First-principles data

We ran HSE06 ΔSCF on r2SCAN+rVV10 geometries on a surface Ga atom (bonded to 4 O, and to Cl of the adsorbate; 2.1 Å below the adsorbate-free surface's top heavy atom) beside intact adsorbed TiCl4 on bare a-InGaZnO<sub>4</sub> (coverage = 0.86/nm2) (remark: its lab check passed, but had no case like this; one small patch, and a learned potential made the glass) and found that its core-level Ga 2p3/2 binding-energy shift (relative to the substrate's own line) is 0.62 eV. When a surface Ga atom (bonded to 3 N, and to Cl of the adsorbate; level with the adsorbate-free surface's top heavy atom) beside reacted MoO2Cl2 (split into ClMoO2 (on Ga and N) and Cl (on Ga)) on clean GaN(10-10) (coverage = 1.01/nm2) is calculated with HSE06 ΔSCF on r2SCAN+rVV10 geometries (remark: its lab check passed, but had no case like this; other products may be lower), the core-level Ga 2p3/2 binding-energy shift (relative to the substrate's own line) is 1.00 eV.